With r²SCANh, we obtain for CuTcO₄ [P3₁21] a computed min. direct gap of 1.96 eV, a computed Eg (with SOC) of 1.87 eV, a ρ_calc of 3.78 g/cm3 and an energy above the convex hull of competing phases of 51 meV/atom.

With r²SCAN+rVV10, we obtain for Li₄ZnP₂ [I2₁2₁2₁] a ρ_calc of 2.59 g/cm3, an energy above the convex hull of competing phases of 24 meV/atom and a cohesive energy of 2.88 eV per atom.

With r2SCAN, we obtain for SrBi₄Si₃O₁₃ [P6₃] a shear modulus G of 48 GPa and a Young's modulus E of 120 GPa.

With r²SCAN+rVV10, we obtain for Te₅S [C2] (temperature: 300) a largest principal value of the r2SCAN BTE lattice thermal conductivity tensor at 300 K of 1.81 W m-1 K-1, a direction-averaged phonon thermal conductivity of the isotopically pure crystal at 300 K from the Boltzmann transport equation with r2SCAN of 1.30 W m-1 K-1, a r2SCAN BTE 4ph share of heat-carrying phonon scattering at T = 300 K of 7.7 %, a MFP below which phonons contribute 50% of κ_lat at 300 K (r²SCAN, BTE) of 21.5 nm, a lattice contribution to the thermal conductivity along a at 300 K (Boltzmann transport, r2SCAN functional) of 1.22 W m-1 K-1 and a κL along b at 300 K (r2SCAN, phonon BTE) of 0.84 W m-1 K-1.

With AMSET (on r²SCAN's bands), we obtain for In₃AsP₂ [Imm2] (wavelength: 670, thickness: 2000, diameter: 20, bias: 3, gap: HSE06, bands: semilocal, hole mobility: 500) (remark: with an input set by hand) a photodiode electron mobility μn of 4984.4 cm² V⁻¹ s⁻¹.

With r2SCAN, we obtain for CaNi₄Sn₂ [I4/mcm] a ΔEf of -0.32 eV per atom.

Calculations on BeBCN3 [P1] with rev-vdW-DF2 yield a ΔEf of -0.86 eV per atom.

With derived from AMSET without the carriers' screening of phonons (r²SCAN's bands fitted to HSE06's, with spin-orbit coupling), and from the phonons' Boltzmann equation (r²SCAN), we obtain for BaMg₄SnBi₂ [R3̄m] (temperature: 900, bands: hse06, carriers: electrons, doping: 19) a figure of merit zT at 900 K and optimal electron doping, with κl scaled from its 300 K value of 1.13.

With r2SCAN, we obtain for Li₂Ni₆RhH₉ [P3̄m1] a ΔEf of -0.09 eV per atom.

Calculations on the (100) surface of Mn2FeC [P21/c] with r2SCAN yield a surface energy σ of 1.84 J/m^2.

With PBEsol, we obtain for the (311) face of VNiBe₂ [Fm3̄m] a surface energy σ of 2.55 J/m^2.

With r2SCAN, we obtain for the (105) face of Y₃As₂Se [Immm] a surface energy σ of 0.88 J/m^2.

With r²SCAN+rVV10, we obtain for AlSiP₃ [Pnma] a shear modulus G of 55 GPa and a Young's modulus E of 134 GPa.

Calculations on Heusler Co₂MnSi [Fm3̄m] with r2SCAN yield a ρ_calc of 7.67 g/cm3, an energy above the convex hull of competing phases of -123 meV/atom, a cohesive energy of 4.81 eV per atom and a density of states at the Fermi level of 0.28 per eV per atom.

With r²SCAN+U, we obtain for Zn₂Ni₃O₈ [C2/m] a bulk modulus of 172 GPa.

With HSE06, we obtain for MgCd2Sb6 [F222] a computed E_gap of 0.58 eV.